First-principles data

At the r2SCAN level, WIr3Si4 (Pmc21) shows a formation energy of -0.5 eV/atom. According to r2SCAN+rVV10, the thallium mercury cadmium telluride Tl2HgCd3Te5 (Pm) has a formation energy of -0.4 eV/atom. According to r2SCAN, MgPtIn intermetallic (P63/mmc) has a formation energy of -0.6 eV/atom. According to r2SCAN, the magnesium iridium oxide Mg3IrO5 (Pmn21) has a formation energy of -2.2 eV/atom. According to r2SCAN+U, the chromium tungsten oxide Cr2WO6 (Pbcn) has a formation energy of -2.2 eV/atom. At the HSE06+D3 level, La2Co2S5 (Cmc21) shows a formation energy of -1.8 eV/atom. At the r2SCAN+rVV10 level, MgSnSiO5 (Pnnm) shows a formation energy of -2.6 eV/atom. At the r2SCAN+U level, Lu2Mn2O5 (Pnnm) shows a formation energy of -3.0 eV/atom. At the r2SCAN+rVV10 level, Al2RhSe4Br (P21/c) (no spin) shows a formation energy of -0.8 eV/atom. According to r2SCAN+U, the strontium chromium titanium oxide Sr2CrTiO6 (Fm-3m) has a formation energy of -3.0 eV/atom. According to r2SCAN+rVV10, the manganese platinum arsenide Mn5PtAs2 (P21/c) has a formation energy of -0.3 eV/atom. According to r2SCAN, Ta6GeBi (F4132) has a formation energy of 0.0 eV/atom. According to r2SCAN+U, the lithium aluminum chromium oxide LiAlCr4O6 (C222) has a formation energy of -2.3 eV/atom. According to HSE06, the lanthanum tantalum niobium nitride LaTa2NbN6 (P21/c) has a formation energy of -1.2 eV/atom. According to r2SCAN, TcAu2Tl5 intermetallic (P21/m) has a formation energy of 0.0 eV/atom. At the r2SCAN+rVV10 level, Ni2Cu3Bi3 (P4/mmm) shows a formation energy of 0.2 eV/atom. At the r2SCANh level, Sr2Ga6O9S2 (R32) shows a formation energy of -2.1 eV/atom. According to r2SCAN+rVV10, FeHfNS2 (C2/m) has a formation energy of -1.2 eV/atom. According to r2SCAN, W3SiN6 (P3) has a formation energy of -0.7 eV/atom. At the r2SCAN level, Ba2NiSbO6 (R-3m) shows a formation energy of -2.2 eV/atom. At the r2SCAN level, the yttrium iron nickel germanide YFeNi2Ge2 (P-3m1) shows a formation energy of -0.5 eV/atom. According to r2SCAN+rVV10, chalcopyrite MgSnP2 has a formation energy of -0.4 eV/atom. At the r2SCAN level, CaLa3Mg5 intermetallic (Pm) shows a formation energy of -0.1 eV/atom. According to r2SCAN+rVV10, K2ReCl2F4 (P-1) has a formation energy of -2.4 eV/atom.